{"formula": "Mg3Cd2O5", "sg": "I4/mmm", "xc": "DFT-PBEsol", "computed minimum vertical band gap [eV]": 2.127}
{"formula": "InGa2AlO6", "sg": "R3", "xc": "DFT (LDA)", "remark": "doubtful: it includes the strain energy of another functional's geometry", "ΔHf [eV per atom]": -2.38}